Q: What does optB86b-vdW on r2SCAN geometries give for Mn dissolved in Ni2Si (#62) (rich limits set by the pure elements or spontaneous vacancies, ignoring other compounds) (remark: the same calculation in r2SCAN missed its lab check)?
A: The activation energy for Ni-vacancy-mediated diffusion at equilibrium under Ni-rich conditions, referenced to the most stable site is 3.23 eV and the equilibrium activation energy for diffusion by the Ni vacancy mechanism, relative to its most stable site (Si-rich limit) is 1.57 eV.

Q: What does RPBE on r2SCAN geometries give for Mo dissolved in Ni3Si (#221) (rich limits set by the pure elements or spontaneous vacancies, ignoring other compounds) (remark: the same calculation in r2SCAN missed its lab check; this route is in doubt)?
A: The activation energy for Ni-vacancy-mediated diffusion at equilibrium under Ni-rich conditions, referenced to the most stable site is 3.48 eV and the equilibrium activation energy for diffusion by the Ni vacancy mechanism, relative to its most stable site (Si-rich limit) is 1.54 eV.